## amorphous SiO2 film surface with an areal OH density of 4.1/nm², reaction C4H7O2* + H2 → nPrCOOH + H* at a full inhibitor layer of butanoic acid (bound by nPrCOOH + OH* → C4H7O2* + H2O; 3.4 per nm²), 1.45 nm² of surface per supercell
r2SCAN+rVV10 results
remark: one patch of a glass that a learned potential made; the slab has a lower form
d(H–Si) of the new bond in the product: 1.46 Å

## amorphous Si3N4 with surface densities of 4.3 NH2 and 4.3 NH per nm², reaction C8H18O3P* + H2 → OctPO3H2 + H* at a full inhibitor layer of octylphosphonic acid (bound by OctPO3H2 + NH2* → PC8H18O3* + NH3; 4.3 per nm²), 1.16 nm² of surface per supercell
r2SCAN+rVV10 results
remark: its edge-sharing tetrahedra may be unusually reactive; one patch of a glass that a learned potential made; the slab has a lower form
d(H–Si) of the new bond in the product: 1.48 Å